Calculated properties

Crystal, Symmetry, Method, "H adsorption energy from a machine-learned potential (geometry optimized with that potential, not DFT) [eV]", "N adsorption energy from a machine-learned potential (geometry optimized with that potential, not DFT) [eV]", "E_ads(H) − E_ads(N) from an MLIP (MLIP-relaxed structure, no DFT relaxation) [eV]"
(101) Al8 Mo4 Si1 Zn3 surface, "P4/mmm, tetragonal", "learned potential, on a structure that it relaxed and DFT didn't", -0.56, -0.98, 0.42